* HfAl2O5 (amorphous), reaction Hf-O + NH3 → Hf-NH2 + H-O of one molecule with one Hf-O bond, one representative bond of length 2.07 Å between the attacked Hf (bound to 7 O) and the departing O (bound to 1 Al and 2 Hf, at 109° and 114° to the bond): PBE0-D3(BJ) on r²SCAN+rVV10 geometries (remark: a learned potential made the glass) calculated supercell bandgap at the Γ point prior to insertion of the molecule 6.57 eV